Simulation summary

| Crystal | Space group | System | Theory | Remark | Result |
|---|---|---|---|---|---|
| ordered ZnSe0.5Te0.5 | #160 | Sb atom occupying a Zn lattice site (SbZn) (next to 1 Se and 3 Te), 1/14 substitution | r2SCAN | - | substitution energy 3.42 eV |
| ordered Ta0.5Nb0.5P (100) surface | #44 | 8.3 Å thick layer | PBEsol | - | mean distance to the nearest neighbour 2.458 Å; distance between the film's outermost nuclei 6.620 Å; shortest distance between two atoms 2.373 Å |
| HSi3 | - | free-standing 2D crystal | HSE06 | - | calculated smallest direct gap 2.606 eV |
| BCTa4 | #124 | vanadium atom occupying a Ta lattice site, 1/16 substitution | PBEsol | doubtful: the cells may differ in a second way, such as a distortion that only some of them made, so their differences needn't come from the stated change | density of states within about 0.4 eV of the Fermi level 0.452 states/eV per atom |
| ordered Hf0.5Zr0.5Si (001) surface | #14 | 12.2 Å thick layer | PBE | - | density of states within about 0.2 eV of the Fermi level 0.589 states/eV per atom |
| ordered InSe0.5S0.5 | #6 | Sb atom occupying a S lattice site (SbS) (site 2 of 2), 1/8 substitution | r²SCAN+rVV10 | doubtful: it includes the strain energy of another functional's geometry | substitution energy 2.18 eV |
| B2 AlCo (110) surface | #221 | 6.0 Å thick layer | PBE | - | density of states within about 0.2 eV of the Fermi level 0.846 states/eV per atom |
| BiGeSbTe4 | #160 | neutral antisite Te on the Bi sublattice (TeBi), supercell of 28 atoms | mBJ | - | calculated gap between filled and empty levels 0.000 eV |